Simulation summary

crystal & theory & result \\
\hline
Sn defect in Al$_{26}$Ga$_{20}$B$_2$N$_{48}$ (−1% strain) & VASP (PBEsol, Makov-Payne) & (+1/−1) charge transition level (CTL) depth -0.289 eV; U value of the defect 0.677 eV \\
C in Al16Ga32N48 & HSE (32% exact exchange) with Kumagai-Oba charge correction & (+1/−1) charge transition level (CTL) depth 0.322 eV; U value of the defect 0.443 eV; vertical ionization energy of the defect 1.55 eV \\